Calculated properties

## YScAs2O8 [I-4m2], neutral H interstitial, 36-atom host supercell
r2SCAN+rVV10 results
computed widest gap near the Fermi level: 2.025 eV
computed gap between filled and empty levels: 1.130 eV

## Zr2Se3Te, neutral Zr vacancy defect (next to 4 Se and 2 Te) in a sheet, 24-atom host supercell
HISS+SOC results
computed widest gap near the Fermi level: 1.639 eV
computed gap between filled and empty levels: 1.639 eV

## AgTaCl6 [R-3], neutral native Cl interstitial, 32-atom host supercell
HSE06 hybrid DFT results
computed widest gap near the Fermi level: 1.731 eV
computed gap between filled and empty levels: 0.864 eV
net spin moment of the cell: 1 μB
largest spin moment on one atom: 0.190 μB

## Pb4Se3Te [I4/mmm], neutral native Te interstitial, 32-atom host supercell
HISS results
computed widest gap near the Fermi level: 0.730 eV
computed gap between filled and empty levels: 0.730 eV